{"compound": "trigonal Mo3 Se4 Te2", "space_group": "P3m1, trigonal", "method": "r2SCAN+rVV10", "electron eff. mass (ab plane) [m₀]": 0.50}
{"compound": "monoclinic Hf1 Sc6 Zr2", "space_group": "C2/m, monoclinic", "method": "r2SCAN", "unsigned quadrupole coupling constant (QCC) of Zr [MHz]": 22.8, "highest ν_NQR(Zr) [MHz]": 6.82}
{"compound": "CrCoRu2", "space_group": "P4/mmm", "method": "r2SCAN", "CIE L*": 85, "CIE 1976 a* coordinate": 0.00, "b* (CIELAB color)": 0.00, "colour coordinate C* (CIELAB)": 0.00}
{"compound": "Fe5Pt4", "space_group": "I4/mmm", "method": "r2SCAN", "Fe–Pt nearest-neighbor distance [Å]": 2.62}
{"compound": "monoclinic Cu2 Ni1 Pd8", "space_group": "C2/m, monoclinic", "method": "r2SCAN", "net spin moment [μB per atom]": 0.27}
{"compound": "Zn3Ga8", "space_group": "Pm-3m", "method": "r2SCAN", "electric field gradient (EFG) V_zz at zinc nuclei [×10²¹ V/m²]": 0.77, "Zn quadrupolar asymmetry parameter η_Q": 0.01, "unsigned quadrupole coupling constant (QCC) of Zn [MHz]": 2.28, "highest ν_NQR(Zn) [MHz]": 0.683, "electric field gradient (EFG) V_zz at gallium nuclei [×10²¹ V/m²]": 2.31, "Ga quadrupolar asymmetry parameter η_Q": 0.00}
{"compound": "cubic Ca3 Cd8 Pt4", "space_group": "Fm-3m, cubic", "method": "r2SCAN", "formation energy per atom [eV per atom]": -0.57}
{"compound": "cubic Nb4 Te8 Zn1", "space_group": "F-43m, cubic", "method": "r2SCAN+rVV10", "effective density of states in the valence band at room temperature [cm⁻³]": 2.6e+19, "VB1–VB2 splitting in the spin channel of the VBM [eV]": 0.00, "energy separation between the spin-up and spin-down valence-band maxima [eV]": 0.01}
{"compound": "cubic Ba2 O6 Ti1 Y1", "space_group": "Fm-3m, cubic", "method": "r2SCAN", "electric field gradient (EFG) V_zz at barium nuclei [×10²¹ V/m²]": 0.00, "electric field gradient (EFG) V_zz at yttrium nuclei [×10²¹ V/m²]": 0.00, "electric field gradient (EFG) V_zz at titanium nuclei [×10²¹ V/m²]": 0.00, "electric field gradient (EFG) V_zz at oxygen nuclei [×10²¹ V/m²]": -2.75, "O quadrupolar asymmetry parameter η_Q": 0.00, "unsigned quadrupole coupling constant (QCC) of O [MHz]": 1.70}
{"compound": "monoclinic Cl7 Cu2 Sr2", "space_group": "C2/m, monoclinic", "method": "r2SCAN+rVV10", "atomic volume [Å³/atom]": 28.7}
{"compound": "ZnIrNbO6", "space_group": "P42nm", "method": "r2SCAN", "Ir–O nearest-neighbor distance [Å]": 1.91, "Nb–O nearest-neighbor distance [Å]": 1.98, "Zn–O nearest-neighbor distance [Å]": 2.03}
{"compound": "rhombohedral Co1 Pd1 Sn4", "space_group": "R-3m, rhombohedral", "method": "r2SCAN", "ε_1 at 633 nm": -5.6, "imaginary part of the relative permittivity at 633 nm": 24}
{"compound": "tetragonal La2 O5 Pd1 Ra1", "space_group": "P4/mbm, tetragonal", "method": "r2SCAN", "mean Bader basin volume V_Bader of Ra [Å³]": 26.2, "mean Bader basin volume V_Bader of La [Å³]": 17.4, "mean Bader basin volume V_Bader of Pd [Å³]": 16.9, "mean Bader basin volume V_Bader of O [Å³]": 13.1}
{"compound": "triclinic As2 Ba2 Mn1 O8", "space_group": "P-1, triclinic", "method": "r2SCAN+U", "hole mass along an axis tilted 8° from [1−10] [m₀]": 14}
{"compound": "trigonal Mg3 Pt1 Rh2", "space_group": "P-3m1, trigonal", "method": "r2SCAN", "worst-axis ρ_0λ [×10⁻¹⁶ Ω m²]": 12.0}
{"compound": "cubic As3 Bi1 Ga4", "space_group": "P-43m, cubic", "method": "r2SCAN+rVV10", "mean Bader basin volume V_Bader of Ga [Å³]": 18.0, "mean Bader basin volume V_Bader of Bi [Å³]": 35.8, "mean Bader basin volume V_Bader of As [Å³]": 29.6}
{"compound": "orthorhombic Au2 Ni1 Ti1", "space_group": "Pmmn, orthorhombic", "method": "r2SCAN", "formation energy per atom [eV per atom]": -0.33}
{"compound": "rhombohedral Al3 Cr1 S6", "space_group": "R3, rhombohedral", "method": "r2SCAN", "Curie–Weiss temperature [K]": -55}
{"compound": "Ni2CoMn3(PO4)6", "space_group": "P1", "method": "r2SCAN+U", "C45 [GPa]": 1.4, "C46 [GPa]": -5.3, "C56 [GPa]": 18.1}
{"compound": "tetragonal Ba2 Cu1 Pd3 Sb4", "space_group": "P-4m2, tetragonal", "method": "r2SCAN", "per-atom electron population of the occupied Ba(5p) states": 6.0, "band center ε_5p − E_F of occupied Ba states [eV]": -13.48, "per-atom electron population of the occupied Pd(4d) states": 9.4, "band center ε_4d − E_F of occupied Pd states [eV]": -3.17, "per-atom electron population of the occupied Cu(3d) states": 9.8, "band center ε_3d − E_F of occupied Cu states [eV]": -2.80}
{"compound": "K2TlNi3F12", "space_group": "R-3m", "method": "r2SCAN+U", "atomic volume [Å³/atom]": 14.9}
{"compound": "orthorhombic Ag2 Bi1 F6", "space_group": "Pmn21, orthorhombic", "method": "r2SCAN", "on-site magnetic moment m_Ag [Bohr magnetons]": 0.32}
{"compound": "orthorhombic O6 Pd3 Zn1", "space_group": "Cmmm, orthorhombic", "method": "r2SCAN", "hydrostatic pressure coefficient of the energy gap [meV/GPa]": 3.0, "calculated change in band gap per unit volumetric strain [eV]": -0.60, "calculated slope of the minimum direct gap vs. ln(V/V_0) [eV]": -0.27, "bulk modulus [GPa]": 202}
{"compound": "orthorhombic B8 Gd1 Th1", "space_group": "Cmmm, orthorhombic", "method": "r2SCAN", "per-atom electron population of the occupied Th(5f) states": 0.7, "band center ε_5f − E_F of occupied Th states [eV]": -2.60, "per-atom electron population of the occupied B(2p) states": 2.4, "band center ε_2p − E_F of occupied B states [eV]": -5.28}
{"compound": "HfGa", "space_group": "I41/amd", "method": "r2SCAN", "worst-axis ρ_0λ [×10⁻¹⁶ Ω m²]": 40.5}
{"compound": "orthorhombic C4H8N2O2", "space_group": "Pbca, orthorhombic", "method": "r2SCAN+rVV10", "formation energy per atom [eV per atom]": -0.41}
{"compound": "triclinic O9 Se3 Sr2 Zn1", "space_group": "P-1, triclinic", "method": "r2SCAN", "compression modulus [GPa]": 47}
{"compound": "monoclinic Bi1 Li1 Pb2 Te4", "space_group": "P2/m, monoclinic", "method": "r2SCAN+rVV10", "electric field gradient (EFG) V_zz at lithium nuclei [×10²¹ V/m²]": 0.006, "Li quadrupolar asymmetry parameter η_Q": 0.67, "unsigned quadrupole coupling constant (QCC) of Li [MHz]": 0.0055, "highest ν_NQR(Li) [MHz]": 0.0029, "electric field gradient (EFG) V_zz at bismuth nuclei [×10²¹ V/m²]": -12.4, "Bi quadrupolar asymmetry parameter η_Q": 0.05}
{"compound": "orthorhombic Ca1 Hf4 N6", "space_group": "Cmcm, orthorhombic", "method": "r2SCAN shifted to the HSE06 gap", "index of refraction for a-polarized light (589 nm)": 3.28, "refractive index along the b axis at 589 nm": 3.22, "refractive index for 589 nm light polarised parallel to the c-axis": 2.85}
{"compound": "C18H14O", "space_group": "P21", "method": "HSE06", "calculated energy band gap [eV]": 3.30}
{"compound": "tetragonal La8 Zn1", "space_group": "I4/mmm, tetragonal", "method": "r2SCAN", "unscreened plasma energy of the conduction electrons [eV]": 3.38, "minimum unscreened ħω_p over polarizations [eV]": 3.04, "lowest plasmon frequency [eV]": 9.65, "plasmonic quality factor −ε_1/ε_2 at 633 nm": 0.87, "opaque-surface solar absorptance α_sol [%]": 25, "fraction of daylight transmitted by a 10-nm-thick film [%]": 19}
{"compound": "Mg8In", "space_group": "I4/mmm", "method": "r2SCAN", "per-atom electron population of the occupied In(5s) states": 1.7, "band center ε_5s − E_F of occupied In states [eV]": -5.65, "per-atom electron population of the occupied In(5p) states": 3.8, "band center ε_5p − E_F of occupied In states [eV]": -2.52}